DFT results

crystal; space group; case; experiment; method; remark; result
GaLaNPt; P4/nmm; uniaxial [100] strain of +2.4%, laterally clamped; -; r2SCAN; -; "DOS within ~0.2 eV of EF 0.314 states/eV per atom; ΔE vs. the undeformed cell 5.134 meV per atom; tension-positive uniaxial stress 3.949 GPa"
IrO₆Ru₂; P3̄m1; -; -; r²SCAN+SOC; -; DOS within ~0.2 eV of EF 0.359 states/eV per atom
BCo₆Hf₂; Fm3̄m; -; -; SCAN; -; "DOS within ~0.2 eV of EF 0.270 states/eV per atom; spin polarization around the Fermi energy -87.13 %; largest on-site spin moment 0.676 μB"
MoCo5Si4; P4/mmm; on the lattice of MoRu5Si4; -; PBEsol; -; "DOS within ~0.2 eV of EF 0.552 states/eV per atom; spin polarization around the Fermi energy 9.47 %; largest on-site spin moment 0.821 μB"
Cu₂GaInPd₄; I4/mmm; -; -; rev-vdW-DF2; -; DOS within ~0.2 eV of EF 0.211 states/eV per atom
Hf5Te4; I4/m; +0.5% biaxial strain in the (001) plane; -; PBEsol; -; "DOS within ~0.2 eV of EF 0.514 states/eV per atom; ΔE vs. the undeformed cell 0.336 meV per atom; avg. in-plane stress (+ = tension) 0.459 GPa"
TiMoRu2; P4/mmm; +1.6% biaxial strain in the (100) plane, other dimensions held; -; r2SCAN; doubtful: the average over energy may be far from the value at the Fermi level itself, and can even change the other way; DOS within ~0.2 eV of EF 0.731 states/eV per atom
alpha-Ta2C; P-3m1; +3.38% shear strain between [1-100] and [0001]; -; TASK; doubtful: the k-mesh, or the interpolation on it, may be too coarse; DOS within ~0.2 eV of EF 0.210 states/eV per atom
Ga₄S₄SeTe; C2/m; -; -; rev-vdW-DF2; -; DOS within ~0.2 eV of EF 0.426 states/eV per atom
CuLaSiZn₂; Imm2; in the unit cell of LaAuZn₂Si; -; mBEEF; -; DOS within ~0.2 eV of EF 0.375 states/eV per atom
YAu5Al2; I4/mmm; on the lattice of YPd5Al2; -; PBEsol; -; DOS within ~0.2 eV of EF 0.395 states/eV per atom
B20 manganese silicide; P2₁3; -; ordered moment = 0.4 μB (B20, for Mn, approximate, helical ordered state); PBEsol; -; "DOS within ~0.2 eV of EF 0.692 states/eV per atom; spin polarization around the Fermi energy -34.66 %; largest on-site spin moment 0.933 μB"